{"formula": "monoclinic zirconium(IV) oxide", "sg": "P2₁/c", "case": "substitutional C impurity at the O site complexed with a substitutional Ti impurity at the Zr site, O site (3 × Zr, 2.05–2.16 Å), q = +2", "xc": "r2SCAN", "remark": "such values missed their lab check", "initial-state O 1s BE shift vs. pristine bulk (one atom, 1.7 Å from defect center) [eV]": 1.75, "initial-state O 1s BE shift vs. pristine bulk (one atom, 1.8 Å from defect center) [eV]": 1.77, "initial-state O 1s BE shift vs. pristine bulk (one atom, 2.3 Å from defect center) [eV]": 0.69, "initial-state O 1s BE shift vs. pristine bulk (one atom, 2.6 Å from defect center) [eV]": 0.53, "initial-state O 1s BE shift vs. pristine bulk (one atom, 2.9 Å from defect center) [eV]": 0.50, "initial-state O 1s BE shift vs. pristine bulk (one atom, 3.1 Å from defect center) [eV]": 0.33}
{"formula": "HfSiO4", "sg": "I41/amd", "case": "vacancy of Hf next to interstitial H, charge -1", "xc": "r2SCAN", "remark": "such values missed their lab check", "initial-state O 1s BE shift vs. pristine bulk (one atom, 1.5 Å from defect center) [eV]": 0.65, "initial-state O 1s BE shift vs. pristine bulk (one atom, 2.1 Å from defect center) [eV]": -1.60, "initial-state O 1s BE shift vs. pristine bulk (one atom, 2.2 Å from defect center) [eV]": -1.34, "initial-state O 1s ΔBE referenced to the defect-free host (1 atom, distance to defect center 2.4 Å, algebraic minimum over 2 nonequivalent sites at that distance) [eV]": -1.07, "initial-state O 1s core-level shift (CLS, binding-energy scale) from pristine bulk for one atom in the shell 2.4 Å from the defect center, higher in value of the shell's 2 site classes [eV]": 1.87, "initial-state O 1s BE shift vs. pristine bulk (one atom, 2.5 Å from defect center) [eV]": -1.09}
{"formula": "corundum (aluminum(III) oxide)", "case": "substitutional Mg impurity at the Al site complexed with a substitutional N impurity at the O site, charge state +2", "xc": "r2SCAN", "remark": "such values missed their lab check", "initial-state O 1s BE shift vs. pristine bulk (one atom, 1.7 Å from defect center) [eV]": 3.49, "initial-state O 1s BE shift vs. pristine bulk (one atom, 2.2 Å from defect center) [eV]": 3.76, "initial-state O 1s BE shift vs. pristine bulk (one atom, 2.3 Å from defect center) [eV]": 0.47, "initial-state O 1s BE shift vs. pristine bulk (one atom, 2.4 Å from defect center) [eV]": 0.21, "initial-state O 1s BE shift vs. pristine bulk (one atom, 2.7 Å from defect center) [eV]": 0.05, "initial-state O 1s BE shift vs. pristine bulk (one atom, 2.8 Å from defect center) [eV]": 1.24}
{"formula": "β-Ga2O3", "sg": "C2/m", "case": "Cl on O's site next to Mg on Ga's site, charge 0, on the Ga site with 6 O at 1.94 to 2.07 Å and the O site with 3 Ga at 1.84 to 1.94 Å", "xc": "r2SCAN", "remark": "such values missed their lab check", "initial-state O 1s BE shift vs. pristine bulk (one atom, 2.2 Å from defect center) [eV]": -0.44, "initial-state O 1s BE shift vs. pristine bulk (one atom, 2.3 Å from defect center) [eV]": -0.14, "initial-state O 1s ΔBE referenced to the defect-free host (1 atom, distance to defect center 2.4 Å, algebraic minimum over 2 nonequivalent sites at that distance) [eV]": -0.68, "initial-state O 1s core-level shift (CLS, binding-energy scale) from pristine bulk for one atom in the shell 2.4 Å from the defect center, higher in value of the shell's 2 site classes [eV]": -0.59, "initial-state O 1s BE shift vs. pristine bulk (one atom, 3.1 Å from defect center) [eV]": 0.26, "initial-state chemical shift of the oxygen 1s binding energy, referenced to the perfect host, for the atom with the 3rd highest value among 3 distinct kinds located 3.2 Å from the centre of the defect [eV]": -0.46}